Calculated properties

With DD-PBE0 on HSE06 geometries, we obtain for the Cd_Mg defect in MgO (No. 225) (charge +1, spin 1/2, about D2h symmetry, nucleus: Mg with 6 O at 2.05 to 2.12 Å, 2.12 Å from the atom with the most spin, mean of 2 alike) (remark: the isotropic part lacks core polarization) a ²⁵Mg Fermi contact term a_iso of 0.94 MHz and an axial component b of the ²⁵Mg hyperfine tensor (A∥ = A_iso + 2b) of -0.42 MHz.